Calculated properties

double perovskite barium yttrium tantalate [Fm-3m] by r²SCAN+rVV10 -> average volume per atom 15.0 Å3/atom